Calculated properties

r²SCAN+rVV10 gives Sc3AsTe (space group P21/m) (remark: the magnetic order is undecided) a largest atomic moment of 0.22 μB, a magnetisation of 0.00 T, a size of the spin polarisation at Fermi level of 0.00 % and a lead of parallel spins over the best other order of -3 meV per magnetic atom.

r2SCAN meta-GGA predicts that CaFe2O4-type NaTi<sub>2</sub>O<sub>4</sub> (remark: the magnetic order is undecided) has a largest atomic moment of 0.35 μB, a magnetisation of 0.16 T, a size of the spin polarisation at Fermi level of 100 % and a lead of parallel spins over the best other order of 3 meV per magnetic atom.

r2SCAN meta-GGA gives Ba<sub>2</sub>YCu<sub>2</sub>CoO<sub>7</sub> (space group Ima2, orthorhombic) a largest atomic moment of 2.65 μB, a magnetisation of 0.01 T, a size of the spin polarisation at Fermi level of 56 % and a lead of parallel spins over the best other order of -56 meV per magnetic atom.

r2SCAN meta-GGA predicts that K<sub>12</sub>Au<sub>5</sub>Bi intermetallic (space group Immm, orthorhombic) (remark: the magnetic order is undecided) has a largest atomic moment of 0.07 μB, a magnetisation of 0.02 T and a size of the spin polarisation at Fermi level of 29 %.

r2SCAN meta-GGA predicts that lead nickelate (space group R3c, rhombohedral) has a largest atomic moment of 1.57 μB, a magnetisation of 0.00 T, a size of the spin polarisation at Fermi level of 0.00 % and a lead of parallel spins over the best other order of -81 meV per magnetic atom.

r²SCAN+U gives the magnesium ruthenium oxide Mg<sub>2</sub>Ru<sub>3</sub>O<sub>8</sub> (space group C2/m, monoclinic) (remark: the magnetic order is undecided) a largest atomic moment of 1.20 μB, a magnetisation of 0.16 T and a lead of parallel spins over the best other order of -22 meV per magnetic atom.

r2SCAN meta-GGA predicts that YCoNi intermetallic (space group Imma, orthorhombic) has a largest atomic moment of 1.56 μB, a magnetisation of 0.00 T, a size of the spin polarisation at Fermi level of 0.00 % and a lead of parallel spins over the best other order of -13 meV per magnetic atom.

r2SCAN meta-GGA predicts that the holmium iron germanide Ho<sub>3</sub>Fe<sub>4</sub>Ge<sub>4</sub> (space group Immm, orthorhombic) (remark: 4f moments left out) has a largest atomic moment of 2.66 μB, a magnetisation of 0.00 T, a size of the spin polarisation at Fermi level of 0.00 % and a lead of parallel spins over the best other order of -81 meV per magnetic atom.

r²SCAN+U predicts that CrTiNbO6 (space group P42nm) has a largest atomic moment of 2.41 μB, a magnetisation of 0.00 T and a lead of parallel spins over the best other order of -4 meV per magnetic atom.

r2SCAN meta-GGA gives the strontium iridium oxide Sr<sub>4</sub>Ir<sub>6</sub>O<sub>19</sub> (space group I23, cubic) a largest atomic moment of 0.51 μB, a magnetisation of 0.00 T, a size of the spin polarisation at Fermi level of 0.00 % and a lead of parallel spins over the best other order of -19 meV per magnetic atom.

r²SCAN+U gives the magnesium chromium vanadium oxide MgCrVO<sub>4</sub> (space group Imma, orthorhombic) a largest atomic moment of 2.43 μB and a lead of parallel spins over the best other order of -31 meV per magnetic atom.

r2SCAN meta-GGA gives the scandium telluride Sc<sub>5</sub>Te<sub>3</sub> (space group P6<sub>3</sub>/mcm, hexagonal) a largest atomic moment of 0.20 μB, a magnetisation of 0.00 T, a size of the spin polarisation at Fermi level of 0.00 % and a lead of parallel spins over the best other order of -7 meV per magnetic atom.

r2SCAN meta-GGA gives Sr2HoMoO6 (space group P21/c) (remark: 4f moments left out; the magnetic order is undecided) a largest atomic moment of 0.52 μB, a magnetisation of 0.08 T and a lead of parallel spins over the best other order of 1 meV per magnetic atom.

r2SCAN meta-GGA gives the iron niobium selenide FeNb<sub>3</sub>Se<sub>6</sub> (space group P6<sub>3</sub>22, hexagonal) a largest atomic moment of 3.24 μB, a magnetisation of 0.00 T, a size of the spin polarisation at Fermi level of 0.00 % and a lead of parallel spins over the best other order of -6 meV per magnetic atom.

r2SCAN meta-GGA gives TbV4Fe8 (space group I4/mmm) (remark: 4f moments left out) a largest atomic moment of 2.57 μB, a magnetisation of 0.73 T and a size of the spin polarisation at Fermi level of 48 %.

r2SCAN meta-GGA predicts that Mn<sub>7</sub>Fe intermetallic (space group Im-3m, cubic) has a largest atomic moment of 3.61 μB, a magnetisation of 0.52 T and a size of the spin polarisation at Fermi level of 32 %.